Crystal  Space group  Theory  Result  observed
CeTi2O6  C2/c  DFT-r2SCAN  calculated smallest direct gap 1.85 eV  CeTi2O6 (C2/m): band gap 2.7 eV
LaGdO2Br2  P4mm  r2SCAN+rVV10  magnetic moment 0.00 μB/atom  -
Rb2KInH6  Fm-3m  G0W0@r2SCAN, before the exciton  calculated E_g (G0W0, no excitonic correction) 4.14 eV  -
Rh2Si  Pnma  DFT-PBE  magnetic moment 0.00 μB/atom  -
LaYSc2O6  Pmc21  DFT-PBE  density ρ 5.28 g/cc; decomposition energy (negative if stable) 26 meV/atom; crystal binding energy relative to isolated atoms 7.05 eV/atom  -
Mn2PtGa2  I4/mmm  the learned potential PET-OMATPES, at its own relaxed structure and not DFT's  MLIP-relaxed volume 14.78 Å³/atom; E_f (MLIP energies, MLIP-relaxed geometries) -0.391 eV/atom; formation energy with respect to competing phases, with relaxations and energies from the same ML interatomic potential 148 meV/atom  -
Ba2Fe5O8(BO3)  P3  DFT-HSE06  ΔH_f -2.17 eV/atom  -
UWN2  Pnma  DFT-r2SCAN  cell volume per atom 12.3 Å³/atom  -
NpMnB4  Pbam  DFT-r2SCAN  site magnetic moment (max.) 3.02 μ_B; μ_0M_s 0.00 T; absolute DOS spin polarization at E_F 0.0 %; E(lowest non-FM order) − E(FM) -21 meV per magnetic atom  -
epsilon-copper(I) antimonide  -  DFT-r2SCAN  calculated energy band gap 0.00 eV  -
LiNbN2  Pnma  the RPA on the volume (on PBEsol's orbitals)  V_RPA 11.77 Å³/atom  -
YNi5GeSi2  Cmcm  DFT-r2SCAN  cell volume per atom 13.7 Å³/atom  -
Pb2AlTaO6  Fm-3m  DFT-HSE06  calculated smallest direct gap 3.76 eV  -
UHfTa2C4  P63/mmc  DFT-r2SCAN  ΔH_f -0.77 eV/atom  -
K2MgCrF6  P4/mmm  DFT-HSE06  ΔH_f -3.13 eV/atom  -
Rb3LaF6  R3  G0W0@r2SCAN  minimum over k of E_c(k) − E_v(k) in r2SCAN-based G0W0 9.96 eV; E_g,dir − E_g (G0W0 on r2SCAN) 0.03 eV  -